First-principles data

[r2SCAN] diamond-cubic Ge [Fd3̄m], substitutional sulfur impurity neighboring a substitutional tin impurity, at the measured lattice, charge +2, atom: Ge with 3 Ge at 2.45 to 2.46 Å and 1 S at 2.50 Å, 2.5 Å from the defect: Ge Bader charge q (ground state) = 0.22 e, Bader charge difference Δq of Ge (defective minus pristine crystal) = 0.22 e